First-principles data

DFT-r2SCAN gives LiIrSe2 (P-3m1) a mean electron effective mass of 0.34 m_e.
DFT-PBEsol gives orthorhombic Ca2CdO3 (Immm) (remark: without LO-TO splitting) a highest zone-center phonon frequency of 410 cm-1.
DFT-PBEsol gives tetragonal Ca3SnTe4 (I-42m) a hole mass (harmonic mean over directions) of 0.983 m_e.
PET-MAD-S 1.6 (machine-learned potential) predicts that hexagonal RhSn (P6_3/mmc) has a lowest optical phonon at the zone centre (negative if imaginary) of 137.2 cm⁻¹.
LC-ωPBE gives TaAsP (P-1) a volume of 16.3 Å³/atom.
DFT-HSE06 gives tetragonal Zr4PtAg (P4/mmm) (remark: without LO-TO splitting) a highest zone-center phonon frequency of 240 cm-1.
PET-OMat-S (machine-learned potential) predicts that rhombohedral In2Al3P4As (R3m) has a volume of 23.5 Å³/atom.
DFT-PBEsol predicts that monoclinic CdZn2Se2S (Cc) has a volume of 23.0 Å³/atom.
DFT-HSE06 gives AuGaS2 (I-42d) (on the lattice of AgGaS2) (remark: without LO-TO splitting) a highest zone-center phonon frequency of 348 cm-1.
DFT (LDA) gives hexagonal BaAg2Al3 (P6/mmm) a formation energy of -0.32 eV/atom.
DFT (LDA) gives Ti2Ni2Si (Immm) a density of states within about 0.2 eV of the Fermi level of 1.013 states/eV per atom.
DFT-r2SCAN gives tetragonal Li2BaSiS4 (I-42m) (with the lattice vectors of Li2RaSiS4) a lowest optical phonon at the zone centre (negative if imaginary) of 94.45 cm⁻¹, a mean electronic relative permittivity of 4.172, a long-wavelength refractive index (mean over directions) of 2.043 and a birefringence (extraordinary less ordinary index) of 0.018.